According to DFT-PBEsol, Nb3ZrSi2Ge2 (#25) has an electronic DOS in a window of about ±0.2 eV centered on the Fermi energy of 0.498 states/eV per atom.